Compound, Theory, r_Sc–O (new bond in product 1) [angstrom], Mayer bond order (MBO) of the newly formed Sc–O bond in the first product, Hirshfeld partial charge on the Sc atom of the first product [e], "H-N distance (new bond, second product) [angstrom]", "H-N Mayer BO (bond formed, product 2)"
gas-phase reaction of Sc(N(CH₃)₂)3 with CH₃OH to form Sc(N(CH₃)₂)2(CH₃O) and HN(CH₃)₂, ωB97X-D3(BJ), 1.88, 0.85, 0.73, 1.01, 0.98